DFT results

With r2SCAN+U, we obtain for the (010) surface of Ni(VO)2(PO4)2 (space group P21/c) (ending in half a plane of O over V) a directionally averaged tensile surface stress of -0.3 N/m. With r2SCAN, we obtain for the (111) surface of Heusler Co2TiAl (space group Fm-3m) (ending in half a plane of Ti over Co) a directionally averaged tensile surface stress of 1.8 N/m. Calculations on the (0001) surface of SnP3 (space group R-3m) (ending in Sn over 3 P) with r2SCAN yield a directionally averaged tensile surface stress of 1.1 N/m. With r2SCAN, we obtain for the (1 0 0) surface plane of YMgCu4 (space group F-43m, #216) (top layer a half layer of Mg, then 2 Cu) a directionally averaged tensile surface stress of 0.9 N/m.